Simulation summary

| formula | space group | system | theory | surface energy per unit area [J m⁻²] |
|---|---|---|---|---|
| rhombohedral La₂MgAl₃(101̄4) surface | R3̄m | - | r2SCAN+rVV10 | 1.30 |
| Ba2AlGe2 | C2/m | (001) surface | PBEsol | 0.33 |